Calculated properties

We ran WC on perovskite cesium cadmium fluoride and found that its volume is 18 Å³/atom. When TaNbW<sub>2</sub>S<sub>4</sub>Se<sub>4</sub> in P-6m2, #187 is calculated with PBE+D3(BJ), the volume is 19 Å³/atom. We ran DFT-PBE on Zn<sub>2</sub>Si<sub>2</sub>S<sub>3</sub>Te<sub>3</sub> in C2/m, #12 and found that its volume is 23 Å³/atom. We ran DFT-PBE on Mg<sub>3</sub>S<sub>2</sub>Se in P3m1, #156 and found that its volume is 24 Å³/atom.